Calculated properties

crystal	system	theory	remark	result
gas-phase formation of SiH₂ClI and HCl from SiH₂Cl₂ and HI by protonolysis	-	transition-state theory with Eckart tunneling on ωB97M-V//ωB97X-D3(BJ)	this method missed its lab check on rates	log10 of the reaction probability per collision (100 °C, high-pressure limit) -25.4; log10 of the reaction probability per collision (200 °C, high-pressure limit) -20.7; log10 of the reaction probability per collision (300 °C, high-pressure limit) -17.7; log10 of the reaction probability per collision (400 °C, high-pressure limit) -15.6
bare W(110) surface	reaction SiH2I2 → SiH2I* + I* at a full inhibitor layer of aniline (bound by aniline → C6H6N* + ½ H2; 2.0 per nm²), 1.48 nm² cell, gas at 10 Pa	transition-state theory on optB88-vdW//r²SCAN+rVV10	not checked against measurements; an upper limit; with estimated vibrations	log10 of the reaction probability per collision (400 °C) 0.0
gas-phase ligand exchange Si(CH3)3(N(CH3)2) + SiH3N(CH3)2 → Si(CH3)2(N(CH3)2)2 + SiH3CH3	-	transition-state theory with Eckart tunneling on ωB97M-V//ωB97X-D3(BJ)	not checked against measurements	log10 of the reaction probability per collision (100 °C, high-pressure limit) -37.3; log10 of the reaction probability per collision (200 °C, high-pressure limit) -31.3; log10 of the reaction probability per collision (300 °C, high-pressure limit) -27.3; log10 of the reaction probability per collision (400 °C, high-pressure limit) -24.5
abstraction reaction WCl₆ + CH₃ → WCl₅ + CH₃Cl in the gas phase	-	transition-state theory with Eckart tunneling on ωB97M-V//ωB97X-D3(BJ)	not checked against measurements; overstated, as the saddle lies below the reactants; strong spin-orbit coupling is left out	log10 of the reaction probability per collision (100 °C, high-pressure limit) -2.5; log10 of the reaction probability per collision (200 °C, high-pressure limit) -2.4; log10 of the reaction probability per collision (300 °C, high-pressure limit) -2.4; log10 of the reaction probability per collision (400 °C, high-pressure limit) -2.3